DFT results

Q: What does r2SCAN+rVV10 give for PbCd3Se4 [Pm, no. 6] (remark: doubtful: it includes the strain energy of another functional's geometry)?
A: The formation enthalpy is -0.62 eV/atom.

Task: estimate the r²SCAN result for a neutral Pd vacancy in BaPd2Ga [Pmmn] (32-atom cell).
Answer: average DOS within approximately ±0.4 eV of the Fermi level 0.380 states/eV per atom

Q: What does r2SCAN+D3(BJ) give for a sheet of SnTeS4 [Pmn21] (2 layers)?
A: The theoretical Eg^dir is 1.235 eV.

Q: What does HISS give for NiAu2In (100) [I4/mmm, no. 139] (8.1 Å thin film) (remark: doubtful)?
A: The average DOS within approximately ±0.2 eV of the Fermi level is 0.361 states/eV per atom.

Task: estimate the r2SCAN+rVV10 result for Sc3C (11-20) [R-3m, no. 166] (4.9 Å thin film).
Answer: vacuum work function 3.23 eV

Q: What does HSE give for uranium trialuminide (111) [Pm-3m, no. 221] (4.9 Å thin film) (remark: not the ground state)?
A: The magnetization M is 0.73 μ_B/atom.

Task: estimate the GGA-PBEsol result for Rb2KOCl (110) [Cmcm, no. 63] (15.8 Å thin film).
Answer: surface formation energy 0.25 J/m^2

Q: What does GGA-PBEsol give for Ba3Zn4Si4 [C2/m, no. 12]?
A: The average DOS within approximately ±0.4 eV of the Fermi level is 0.352 states/eV per atom.

Task: estimate the r²SCAN result for WTaAs3 [C2/m, no. 12].
Answer: formation enthalpy -0.25 eV/atom

Task: estimate the PET-MAD-S 1.6 (machine-learned potential) result for HfAgAu3 [Amm2].
Answer: atomic volume 18.3 A^3/atom

Q: What does MACE-MPA-0 (machine-learned potential) give for the (111) surface of Nb [Fd-3m] (11.0 Å film)?
A: The surface formation energy is 2.00 J/m^2.
Measurements on Nb (Im-3m) find a mean surface energy of 2.1 J/m² (high temperature, printed temperature unit doubtful).

Q: What does GGA-PBEsol give for a neutral Ga monovacancy (VGa) (site 2 of 3) in Ga2AlN3 [P-4m2, no. 115] (48 atoms per supercell, pure elements as reference)?
A: The formation enthalpy is 7.49 eV.

Q: What does vdW-DF-cx give for Zn on the Ge site (ZnGe) in Cu2Sb-type manganese aluminum germanide (substituted fraction x = 1/8)?
A: The average DOS within approximately ±0.4 eV of the Fermi level is 0.410 states/eV per atom, the spin polarization near EF is -7.13 %, the net spin magnetic moment per cell is 16 μ_B and the maximum spin magnetic moment on a single atom is 2.068 μ_B.

Q: What does SevenNet-0 (machine-learned potential) give for Zn substituting for In (next to 1 As and 3 Sb) in In2Al4AsSb5 [P1] (1 in 4)?
A: The ΔE_sub is -0.10 eV.

Q: What does r²SCAN give for HfZrS3 [C2/m, no. 12]?
A: The mean S–neighbor distance (4 nearest neighbors) is 2.572 Å.

Q: What does r2SCAN+SOC give for W2Rh3Zn (110) [P4/mmm, no. 123] (3.9 Å thin film) (remark: doubtful: it includes the strain energy of another functional's geometry)?
A: The surface formation energy is 2.77 J/m^2.

Task: estimate the r²SCAN result for neutral Ag on the Sc site (AgSc) (next to 7 Ag, 1 Cu and 6 Sc) in Sc6Ag5Cu [Immm, no. 71] (supercell of 24 atoms).
Answer: avg. 1NN radial relaxation around the defect (+ outward, − inward) 0.029 Å and maximum host-atom displacement 0.220 Å

Task: estimate the optB86b-vdW+U result for Pb substituting for Ge in CaMnGe2O7 [C2] (1 in 6).
Answer: net spin magnetic moment per cell 9.001 μ_B and maximum spin magnetic moment on a single atom 3.007 μ_B

Q: What does HSE give for a neutral Zr monovacancy (VZr) (site 1 of 3) in HfZr5C5 [P-1, no. 2] (supercell of 33 atoms)?
A: The average DOS within approximately ±0.4 eV of the Fermi level is 0.232 states/eV per atom.

Task: estimate the HSE result for HfTa2WC4 [P2/m].
Answer: formation enthalpy -0.60 eV/atom

Q: What does SevenNet-0 (machine-learned potential) give for SnSiO4 [Pc, no. 7]?
A: The atomic volume is 18.5 A^3/atom.

Q: What does r²SCAN give for the (100) surface of TiV2N [P4/nmm] (4.5 Å film)?
A: The vacuum work function is 3.53 eV.

Task: estimate the r²SCAN result for Zr on the Mn site (ZrMn) in MnGaGe [P4/nmm, no. 129] (Zr doping level: 12.5%).
Answer: a-axis length 4.054 Å, c lattice constant 6.018 Å, mean dopant-site bond length (CN = 12) 2.820 Å and volumetric strain based on volume per atom 4.092 %

Task: estimate the r²SCAN result for Hf on the Ca site (HfCa) in SrCaAg3 [Cmcm, no. 63] (substituted fraction x = 1/6).
Answer: average DOS within approximately ±0.4 eV of the Fermi level 0.487 states/eV per atom

Q: What does LDA give for Pd on the Au site (PdAu) in Ni2AuSn4 [R-3m, no. 166] (substituted fraction x = 1/4)?
A: The average DOS within approximately ±0.4 eV of the Fermi level is 0.376 states/eV per atom.

Q: What does vdW-DF-cx give for aluminum (10-10) [R-3m, no. 166] (10.7 Å thin film)?
A: The vacuum work function is 4.00 eV.
When Al (α-Al, fcc, Fm-3m) is measured, the work function is 4.28 eV.

Task: estimate the HSE result for Ge on the Al site (GeAl) (5-fold site) in La2Zn5Al3 [C222, no. 21] (substituted fraction x = 1/9).
Answer: average DOS within approximately ±0.4 eV of the Fermi level 0.334 states/eV per atom

Q: What does optB88-vdW give for Mn on the Pd site (MnPd) in Pd2In3 [P-3m1, no. 164] (substituted fraction x = 1/12) (remark: doubtful: it includes the strain energy of another functional's geometry)?
A: The ΔE_sub is 1.66 eV.

Q: What does optB88-vdW give for a (100) film of Sr2IrO3 (about 7 Å thick (on the ordered crystal's own axes), with Rh for the outermost Ir)?
A: The average DOS within approximately ±0.2 eV of the Fermi level is 0.323 states/eV per atom and the maximum spin magnetic moment on a single atom is 0.002 μ_B.

Q: What does HSE give for Sc on the vanadium site (Sc_V) in C15 TaV2 (substituted fraction x = 1/16) (remark: doubtful: it includes the strain energy of another functional's geometry)?
A: The ΔE_sub is 2.58 eV.

Task: estimate the SOGGA result for NbAu2 (001) [Cmcm, no. 63] (7.2 Å thin film) (remark: doubtful: it includes the strain energy of another functional's geometry).
Answer: surface formation energy 1.47 J/m^2

Task: estimate the r²SCAN result for In substituting for Al (site 2 of 2) in MgZr12Al3 [P4/mmm] (1 in 6).
Answer: average DOS within approximately ±0.4 eV of the Fermi level 0.852 states/eV per atom